With PBEsol, we obtain for AlFe4Hf in F-43m, no. 216 (spin arrangement: tetrahedral) an average nearest-neighbor distance of 2.500 Å.

Calculations on AlMnNbNi in F-43m, no. 216 (in the unit cell of NbMnIrAl) with r²SCAN yield an average nearest-neighbor distance of 2.636 Å and a mean distance between the nickel site and the 8 closest atoms of 2.636 Å.

With r²SCAN, we obtain for CGa2Sc4 in I4/mmm, no. 139 (in the unit cell of Y4CGa2) an average nearest-neighbor distance of 2.486 Å and an average distance from the Sc site to its first coordination shell of 2.360 Å.

With r²SCAN, we obtain for palladium disulfide (PdS2) in Pnnm, no. 58 ((100)-plane biaxial strain: +3.6%, cell clamped out of plane) an average nearest-neighbor distance of 2.196 Å, a shortest center-to-vertex distance in the S coordination polyhedron of 2.034 Å and a longest S–X distance (X = first-shell neighbor) of 2.034 Å.

Calculations on Ti8W in I4/mmm, no. 139 (in the unit cell of V8W) with PBEsol yield an average nearest-neighbor distance of 2.556 Å and an average distance from the Ti site to its first coordination shell of 2.694 Å.

Calculations on wolframite-type manganese molybdate in P2/c, no. 13 ((001)-plane biaxial strain: -2.25%, cell clamped out of plane) with r²SCAN yield an average nearest-neighbor distance of 1.867 Å, a shortest center-to-vertex distance in the Mo coordination polyhedron of 1.793 Å and a longest Mo–X distance (X = first-shell neighbor) of 2.139 Å.

Calculations on SeTeW in P63mc, no. 186 (in the unit cell of ReSeTe) with r2SCAN+D3(BJ) yield an average nearest-neighbor distance of 2.624 Å and a mean distance between the tungsten site and the 6 closest atoms of 2.649 Å.

With r²SCAN, we obtain for O6ScTaZr in P42nm, no. 102 (applied [001]–[110] shear of +0.75%) an average nearest-neighbor distance of 2.018 Å, a shortest center-to-vertex distance in the Sc coordination polyhedron of 2.104 Å and a longest Sc–X distance (X = first-shell neighbor) of 2.136 Å.